Computed values

[ωB97M-V//r²SCAN+rVV10 with a CCSD(T) cluster correction] amorphous SiO₂ with 4.1 F/nm², etch step (*O)SiF3 + CF3(g) → *OCF3 + SiF3(g) (CF3• breaking the last Si-O back bond, from the O side; once the site has reacted with 1 HF), Si site with initial d(Si–F) = 1.56, 1.56, 1.57 Å and d(Si–O) = 1.60 Å, 1.45 nm² supercell (remark: this method missed its lab check on barriers; includes a rearrangement after desorption; one patch of a glass that a learned potential made; one site of one small amorphous model; semilocal DFT tends to lower or remove radicals' barriers; the surface is metastable, as it has a lower form): effective barrier including desorption, defined as the largest rise from any state to a later state = 2.82 eV
[RPBE on rescaled rev-vdW-DF2 geometries] inward diffusion of O at the Ru(10-11) surface, the most weakly bound atom of an adsorbed layer of 15.1 O atoms/nm² (10 per cell), with the others left on the surface, from its most stable site on the surface to that up to 2.15 Å deep (remark: not checked against measurements; a lower route may have been missed; the highest saddle may be that of a move along the surface): overall electronic energy barrier (w/o ZPVE) = 2.42 eV
[ωB97M-V//r²SCAN+rVV10] aminated monoclinic HfO2(001), with 3.8 bridging NH2 and 3.8 bridging OH per nm², reaction N-H* + HfCl4 → N-HfCl3* + HCl (first ligand exchange), 1.06 nm² slab cell (remark: r2SCAN+rVV10 missed its lab check on barriers; other bonds change too; the path ends above the lowest product, and the step's own rise may be far lower): energetic span of the reaction path, desorption included (largest rise from any state to a later one) = 2.19 eV